At the r2SCAN level, Cu2Ga2Se2TeS (C2, No. 5) shows a hole conductivity effective mass (directional harmonic mean) of 0.254 m₀, a maximum phonon frequency at Γ (simulation cell) of 319.0 1/cm and a CuGaSeTe–CuGaSeS mixing energy (I212121 endmembers as reference) of 4.606 meV per atom. According to r2SCAN+SOC, CsAuC2 (P42/mmc, No. 131) (remark: doubtful) has a hole conductivity effective mass (directional harmonic mean) of 0.761 m₀. At the MS0 level, LaAuOS (Cmme, No. 67) shows a hole conductivity effective mass (directional harmonic mean) of 0.292 m₀. At the r2SCAN+rVV10 level, Au2WS4 (I-42m) shows a hole conductivity effective mass (directional harmonic mean) of 0.582 m₀. At the r2SCAN level, Mg2Cd2SeS3 (P1, No. 1) (remark: doubtful) shows a hole conductivity effective mass (directional harmonic mean) of 0.673 m₀. At the r2SCAN level, MgZn2Se3 (P-3m1, No. 164) (remark: doubtful: the gap is so narrow that the bands may be inverted) shows a hole conductivity effective mass (directional harmonic mean) of 0.505 m₀. At the HSE06 level, Ag2Cd2In2TeSe5 (P1) (remark: doubtful) shows a hole conductivity effective mass (directional harmonic mean) of 0.245 m₀. According to PBEsol, GaNbO4 (Pnc2, No. 30) has a hole conductivity effective mass (directional harmonic mean) of 2.079 m₀, a G_H of 68.93 GPa, a Young's modulus E in the Hill approximation of 184.4 GPa, a relative energy vs. the C2/m polymorph of 27.20 meV per atom and a Poisson's ratio (Voigt–Reuss–Hill average) of 0.338. At the WC level, Mg3CdO4 (R-3m) (remark: doubtful) shows a hole conductivity effective mass (directional harmonic mean) of 0.967 m₀. At the r2SCAN level, HgPb3S3Se (R3m) shows a hole conductivity effective mass (directional harmonic mean) of 0.553 m₀. According to r2SCAN, Sn6SiO8 (F-43m, No. 216) (remark: doubtful) has a hole conductivity effective mass (directional harmonic mean) of 1.483 m₀. At the LDA level, InGaAl3N5 (Imm2) (remark: doubtful) shows a hole conductivity effective mass (directional harmonic mean) of 0.593 m₀. At the PBEsol level, Pb4SnTe5 (I4/mmm, No. 139) shows a hole conductivity effective mass (directional harmonic mean) of 0.102 m₀, a G_H of 28.01 GPa, a Young's modulus E in the Hill approximation of 69.61 GPa, a C11 of 81.09 GPa and a C12 of 50.45 GPa. According to r2SCAN, MgZnPt2O6 (R3, No. 146) has a hole conductivity effective mass (directional harmonic mean) of 1.887 m₀, a maximum phonon frequency at Γ (simulation cell) of 642.6 1/cm and a MgPtO3–ZnPtO3 mixing energy (R3c endmembers as reference) of 2.055 meV per atom. At the r2SCAN+SOC level, Li3AlP2 (Ibam, No. 72) shows a hole conductivity effective mass (directional harmonic mean) of 0.474 m₀. At the MN15-L level, Rb2PdO2 (Immm, No. 71) shows a hole conductivity effective mass (directional harmonic mean) of 1.776 m₀. At the AK13 level, In2GaAs2Sb (Cm, No. 8) (remark: doubtful: the gap is so narrow that the bands may be inverted) shows a hole conductivity effective mass (directional harmonic mean) of 0.072 m₀. According to r2SCAN, Cd3BeS3Te (P3m1, No. 156) (remark: doubtful: the gap is so narrow that the bands may be inverted) has a hole conductivity effective mass (directional harmonic mean) of 0.271 m₀. According to TASK, CsMg4P3 (P4/mmm, No. 123) has a hole conductivity effective mass (directional harmonic mean) of 1.347 m₀. At the TASK level, BaSrLa4Cd2O10 (I422, No. 97) (remark: doubtful) shows a hole conductivity effective mass (directional harmonic mean) of 1.285 m₀. According to MVS, LaSH (P63/mmc, No. 194) (remark: doubtful) has a hole conductivity effective mass (directional harmonic mean) of 1.180 m₀. At the LDA level, Cs2PbCl4Br2 (I4/mmm) (remark: doubtful) shows a hole conductivity effective mass (directional harmonic mean) of 1.069 m₀. At the MS0 level, Cs2K3LiF6 (C2) (remark: doubtful) shows a hole conductivity effective mass (directional harmonic mean) of 3.480 m₀. According to mBJ, RbMg4PAs2 (P4/mmm) has a hole conductivity effective mass (directional harmonic mean) of 0.875 m₀.